crystal; system; method; remark; I_IR per cell (E ⊥ surface) [km/mol]
Si(100)-(2×1), with one H on each dimer atom; band of the antisymmetric C-H stretch of CH3 bonded to Si (6 modes per cell) at the reacting site after the step Si-H* + SiMe3(NMe2) → Si-SiMe3* + HNMe2, 1.2 nm² cell; r²SCAN+rVV10; "not checked against measurements; this method's intensities are noisy on Si and Ge, and weak ones by twofold or more; the product may have lower forms"; 14
amorphous SiO2 surface with 4.1 OH groups per nm²; "band of the bend of OH bonded to Hf and Si (mixed with the Si-O stretch of O bonded to Hf and Si; the higher in wavenumber of 2 such; one mode per cell) at the reacting site before the step O-H* + (O)2HfCl2* → (O)3HfCl* + HCl (earlier: HfCl4 binds at O-H and loses Cl as HCl, then the grafted group loses Cl as HCl to another O-H), computational cell 1.5 nm² in area"; rev-vdW-DF2; "not checked against measurements; one small patch, and a learned potential made the glass"; 67
β-Si3N4(0001) functionalized with NH2 at 6.0/nm² and NH at 6.0/nm²; band of the antisymmetric N-H stretch of hydrogen-bonded NH2 bonded to Hf and Si (one mode per cell) at the reacting site before the step N-HfCl3* + NH3 → N-HfCl2(NH2)* + HCl (earlier: HfCl4 binds at N-H and loses Cl as HCl), computational cell 1.5 nm² in area; r²SCAN+rVV10; not checked against measurements; 23
hydroxylated m-HfO2(-111) surface (OH coverage: 2.3 nm⁻² terminal, 2.3 nm⁻² bridging); band of the O-H stretch of OH bonded to Hf (one mode per cell) at the reacting site after the step Mo(CO)6 → Mo(CO)5* + CO, computational cell 1.3 nm² in area; DFT (PBEsol); "not checked against measurements; the product may have lower forms"; 7.6